Simulation summary

Compound  Space group  System  Functional  Remark  ²⁹Si isotropic hyperfine coupling constant [MHz]  b(²⁹Si) (A∥ = a + 2b) [MHz]
diamond cubic silicon  Fd3̄m  B_Si-Mnᵢ pair, charge 0, spin 2, about Cs symmetry, nucleus: Si with 4 Si at 2.36 to 2.41 Å and 1 Mn at 2.76 Å, 2.76 Å from the atom with the most spin  HSE06 hybrid DFT  the isotropic part lacks core polarization  -5.80  -1.41